Within PBEsol on rescaled r2SCAN geometries, an isolated 1.16 nm thick (111) slab of TiAl (P4/mmm) (indices of the four-atom cell, 5 atomic layers) is found to have a Fermi-level DOS per atom of 1.06 states/(eV atom).